Simulation summary

Mo(110) (clean surface), reaction Mo(NtBu)2(NMe2)2 → Mo(NtBu)(NMe2)2* + NtBu* (Mo(NtBu)2(NMe2)2 = bis(tert-butylimido)bis(dimethylamido)molybdenum) at a full inhibitor layer of acetylacetone (enol) (bound by Hacac → C5H7O2* + ½ H2; 3.3 per nm²), less one molecule per cell,, 1.54 nm² cell by r2SCAN+rVV10 (remark: not checked against measurements; from a constrained structure, not a true saddle; its electronic state is in doubt) -> transition-state energy (relative to the separated reactants) 3.65 eV, activation barrier (from the adsorbed state) 4.61 eV, shift of the transition-state energy by the inhibitor (inhibited less uninhibited surface, each at its best site) 8.48 eV
OH-terminated amorphous SiO2 (4.1 OH nm⁻²), reaction O-[C4H12NSi]* + MoCl5 → O-MoCl4* + [C4H12NSi]Cl at a full inhibitor layer of bis(dimethylamino)dimethylsilane (bound by SiMe2(NMe2)2 + H* → SiC4H12N* + C2H7N; 2.1 per nm²), less one molecule per cell,, 1.45 nm² cell by optB88-vdW//r2SCAN+rVV10 (remark: not checked against measurements; one patch of a glass that a learned potential made; the reference layer relaxed to a lower form; the slab has a lower form) -> transition-state energy (relative to the separated reactants) 1.24 eV, activation barrier (from the adsorbed state) 2.10 eV, reaction energy (from the separated reactants to the adsorbed products) -0.50 eV, reaction energy (from the separated reactants to the separated products) 0.19 eV